First-principles data

Within r2SCAN+rVV10, a Si atom (in Cl2Si; bonded to 2 Cl, and to 2 O of the surface) of the adsorbed product of the step O-H* + O-SiCl3* → (O)2SiCl2* + HCl (earlier: SiCl4 binds at O-H and loses Cl as HCl) on α-cristobalite SiO2(101) surface with 4.9 single silanol groups per nm² (surface concentration Γ = 0.61 nm⁻²) (remark: the product may have lower forms) is found to have a bond length Si-Cl of 2.04 Å, a shortest bond length Si-O (to the surface) of 1.61 Å, a longest bond length Si-O (to the surface) of 1.62 Å and a height above the adsorbate-free surface's top heavy atom of 0.6 Å.